Simulation summary

Task: estimate the PET-MAD-S 1.6 (machine-learned potential) result for CSn7 (space group No. 215) (remark: without LO-TO splitting).
Answer: highest-frequency Γ mode without LO–TO splitting 443 1/cm